Simulation summary

| compound | system | functional | remark | log10 of the desorption rate constant in s⁻¹ at 200 °C | log10 of the desorption rate constant in s⁻¹ at 300 °C | log10 of the desorption rate constant in s⁻¹ at 400 °C |
|---|---|---|---|---|---|---|
| CH3NH2 on the Ni/Si-terminated NiSi(010) surface (b < a < c setting) | - | detailed balance with unit sticking on rev-vdW-DF2 | this method missed its lab check on binding energies | 2.6 | 5.0 | 6.7 |
| HN(CH3)2 on Si-terminated h-MoSi2(10-11) | - | detailed balance with unit sticking on rev-vdW-DF2 | this method missed its lab check on binding energies | 4.7 | 6.8 | 8.3 |
| CH4_ads on rhodium (111) | - | detailed balance with unit sticking on r²SCAN+rVV10//rev-vdW-DF2 | the same calculation in rev-vdW-DF2 missed its lab check on binding energies; the slab's lower magnetic state isn't used | 10.6 | 10.8 | 10.9 |
| Al(C2H5)3 adsorbed on the Al/Ni termination of NiAl(110) | - | detailed balance with unit sticking on optB88-vdW//rev-vdW-DF2 | the same calculation in rev-vdW-DF2 missed its lab check on binding energies | 5.8 | 8.0 | 9.5 |
| MoO3_ads on molybdenum (321) | - | detailed balance with unit sticking on rev-vdW-DF2 | this method missed its lab check on binding energies | -59.8 | -46.2 | -36.7 |
| O2_ads on cobalt (0001) | - | detailed balance with unit sticking on optB88-vdW//rev-vdW-DF2 | the same calculation in rev-vdW-DF2 missed its lab check on binding energies; some starts fell apart, so it may be short-lived | 7.0 | 8.5 | 9.5 |
| SiI4 adsorbed on the Si-terminated C54 TiSi2(111) surface | - | detailed balance with unit sticking on r²SCAN+rVV10//rev-vdW-DF2 | the same calculation in rev-vdW-DF2 missed its lab check on binding energies | 9.8 | 11.0 | 11.8 |
| Al(Me-amd)Cl2 adsorbed on Al-terminated θ-CuAl2(001) | Me-amd: N,N'-dimethylacetamidinate | detailed balance with unit sticking on r²SCAN+rVV10//rev-vdW-DF2 | the same calculation in rev-vdW-DF2 missed its lab check on binding energies | 0.7 | 4.4 | 6.9 |
| cyclo[C(CH2)CHCHCHCH] adsorbed on Ir(111) | - | detailed balance with unit sticking on rev-vdW-DF2 | this method missed its lab check on binding energies | -20.2 | -13.3 | -8.6 |
| HfBr4 adsorbed on the Si-terminated HfSi(210) surface (b < c < a) | - | detailed balance with unit sticking on rev-vdW-DF2 | this method missed its lab check on binding energies | -11.3 | -6.2 | -2.8 |
| SiF3I adsorbed on Si-terminated TaSi2(10-12) | - | detailed balance with unit sticking on r²SCAN+rVV10//rev-vdW-DF2 | the same calculation in rev-vdW-DF2 missed its lab check on binding energies | 12.9 | 13.3 | 13.6 |
| SiH3CH2CHCH2 adsorbed on Si-terminated MnP-type RhSi(011) (axes b < a < c) | - | detailed balance with unit sticking on r²SCAN+rVV10//rev-vdW-DF2 | the same calculation in rev-vdW-DF2 missed its lab check on binding energies | 6.4 | 8.5 | 10.0 |
| CO(ads) on β-Mo2N(001) (Mo/N-term.) | - | detailed balance with unit sticking on optB88-vdW//rev-vdW-DF2 | the same calculation in rev-vdW-DF2 missed its lab check on binding energies | -3.8 | -0.3 | 2.1 |
| HN(CH3)2 adsorbed on Al/Sc-terminated Al3Sc(111) | - | detailed balance with unit sticking on optB88-vdW//rev-vdW-DF2 | the same calculation in rev-vdW-DF2 missed its lab check on binding energies | 4.8 | 6.8 | 8.2 |
| C2H6 adsorbed on Al-terminated Al3Ta(110) | - | detailed balance with unit sticking on rev-vdW-DF2 | this method missed its lab check on binding energies | 12.0 | 12.2 | 12.3 |
| AlCl3 adsorbed on Al/Co-terminated CoAl(110) | - | detailed balance with unit sticking on r²SCAN+rVV10//rev-vdW-DF2 | the same calculation in rev-vdW-DF2 missed its lab check on binding energies; some starts fell apart, so it may be short-lived; the slab's lower magnetic state isn't used | -5.1 | -1.5 | 1.1 |
| I2 on Si-terminated NiSi2(111) | - | detailed balance with unit sticking on rev-vdW-DF2 | this method missed its lab check on binding energies | 5.8 | 7.4 | 8.5 |
| Zn(N(CH3)2)(C2H5) adsorbed on W(110) | - | detailed balance with unit sticking on rev-vdW-DF2 | this method missed its lab check on binding energies; some starts fell apart, so it may be short-lived | -10.8 | -5.8 | -2.3 |
| Al(C2H5)F2* on γ-TiAl(110) with Al termination | - | detailed balance with unit sticking on RPBE//rev-vdW-DF2 | the same calculation in rev-vdW-DF2 missed its lab check on binding energies | 5.3 | 7.5 | 9.0 |
| SiH4_ads on ruthenium (10-11) | - | detailed balance with unit sticking on rev-vdW-DF2 | this method missed its lab check on binding energies; some starts fell apart, so it may be short-lived | -9.1 | -5.0 | -2.2 |
| HN(CH3)2 adsorbed on the Si-terminated (112) surface of tetragonal WSi2 | - | detailed balance with unit sticking on RPBE//rev-vdW-DF2 | the same calculation in rev-vdW-DF2 missed its lab check on binding energies | 10.6 | 11.6 | 12.4 |
| HI on Al-terminated RuAl(100) | - | detailed balance with unit sticking on r²SCAN+rVV10//rev-vdW-DF2 | the same calculation in rev-vdW-DF2 missed its lab check on binding energies | 11.3 | 11.8 | 12.1 |
| AlI adsorbed on the Al/Ir termination of IrAl(110) | - | detailed balance with unit sticking on r²SCAN+rVV10//rev-vdW-DF2 | the same calculation in rev-vdW-DF2 missed its lab check on binding energies | -25.3 | -18.1 | -13.0 |
| HCN adsorbed on Co/Si-terminated CoSi2(110) | - | detailed balance with unit sticking on rev-vdW-DF2 | this method missed its lab check on binding energies | 2.2 | 4.8 | 6.6 |